According to SOGGA11, Zn_Pt in fluorite-type PtAl2 (Fm-3m) (12.5% Zn-doped) has a D(E) averaged from about 0.4 eV below to about 0.4 eV above EF of 0.379 states/eV per atom.
According to r2SCAN, Sr4HfTi3O11 (Pm) has a calculated density of 5.626 g/cm3, an avg. NN distance rNN of 2.082 angstrom, a lattice parameter a of 5.611 angstrom, a b lattice parameter of 5.596 angstrom, a lattice constant c of 7.977 angstrom and a ∠(a, c) of the conventional cell of 90.02 deg.
According to HSE06, the (101) tetragonal TaCo8 surface (I4/mmm) (slab thickness = 9.6 Å) has a magnetization M of 1.46 μB/atom.
At the PET-OMat-S (machine-learned potential) level, I substituting for Se (site 1 of 2) in BeCdSe2 (Pna21) (1 in 16) shows a substitution energy of 1.37 eV.
At the PBEsol level, theta-Al2O3 shows a ΔHf of -3.11 eV atom⁻¹. Experiment gives Al2O3 (phase not stated) a formation enthalpy of -1676 kJ/mol (298.15 K).
At the GAM level, CrIrPt2 (P4/mmm) shows a D(E) averaged from about 0.4 eV below to about 0.4 eV above EF of 1.153 states/eV per atom, a spin polarization ratio near the Fermi energy of 47.88 % and a maximum site-projected spin moment of 2.786 μ_B.
According to r2SCAN, the (110) surface of CsAlSe2 (Ama2) (11.0 Å film) (remark: doubtful: the cells may differ in a second way, such as a distortion that only some of them made, so their differences needn't come from the stated change) has a CBM depth below vacuum of 2.48 eV.
At the HSE03 level, a neutral B interstitial in Au3Cu13 (Amm2) (32-atom cell) shows a D(E) averaged from about 0.4 eV below to about 0.4 eV above EF of 0.231 states/eV per atom.
According to LDA, the (101) gamma-ZrH surface (P4_2/mmc) (slab thickness = 10.8 Å) has a computed electronic band gap of 0.00 eV.
At the r2SCAN+SOC level, Sn_In in trigonal Y6RuIn2 (P31m) (1 of 6 replaced) shows a D(E) averaged from about 0.4 eV below to about 0.4 eV above EF of 0.985 states/eV per atom.
According to r2SCAN, La substituting for Y in Y2Rh3Ge (R-3m) (1 in 8) has a D(E) averaged from about 0.4 eV below to about 0.4 eV above EF of 0.495 states/eV per atom.
According to HSE06, the (110) surface of TiNi2Ga (P4/mmm) (8.5 Å film) has a D(E) averaged from about 0.2 eV below to about 0.2 eV above EF of 0.456 states/eV per atom.
According to r2SCAN, Sc_i^× in trigonal Sc6PtTe2 (P31m) (supercell of 27 atoms) has a largest displacement magnitude among host-lattice atoms of 1.093 angstrom.
At the PBEsol level, orthorhombic ordered Na0.75Li0.25S (C222) (remark: doubtful) shows a directionally averaged hole effective mass (harmonic mean) of 0.943 m₀.
At the HSE06 level, the (10-10) trigonal MgLaPd2Ge2 surface (P-3m1) (slab thickness = 3.7 Å) shows a D(E) averaged from about 0.2 eV below to about 0.2 eV above EF of 0.403 states/eV per atom.
According to PBEsol, O_i^× in rhombohedral Sc2Pt3Al (R-3m) (supercell of 24 atoms) has a D(E) averaged from about 0.4 eV below to about 0.4 eV above EF of 0.489 states/eV per atom.